DFT results

When titanium nickel phosphide (TiNiP2) (space group No. 62) is calculated with r²SCAN, the theoretical electronic band gap is 0.00 eV.